DFT results

silicon (Si) (space group #227), Pt substituting for Si at the 90° Shockley partial, Burgers vector 1/6⟨112⟩, line along ⟨110⟩, glide plane (111), core structure: glide set, with the double-period reconstruction, one defect per 15.4 Å of line
functional: r2SCAN
distance from Pt to its nearest atom (in the bulk, charge 0): 2.33 Å
Löwdin charge of Pt (in the bulk, charge 0): 0.39 e
relaxation volume (in the bulk, charge 0): -2.2 Å³